First-principles data

* Er₂F₃LaS₃ in P4/nmm: DFT-HSE06 (remark: 4f levels left out) calculated band gap 1.80 eV
* O₆TeThZn in P312: DFT-HSE06 calculated band gap 4.76 eV